Calculations on a dilute Co solute in β-V2N (P-31m) with r2SCAN meta-GGA yield a heat of solution of Co on V's site of 1.59 eV, a heat of solution of Co on V's site at saturation of 1.59 eV and a change of volume by one atom of Co on V's site of -1.0 Å³.